DFT results

Task: estimate the RPBE result for diffusion of the interstitial F along the Σ5 (310)[001] symmetric tilt grain boundary in fluorite CoSi2 (remark: not checked against measurements; some host atoms leave their sites in the lowest form).
Answer: defect segregation energy, E_seg, from the CoSi2 bulk to the boundary (negative for attraction) -1.36 eV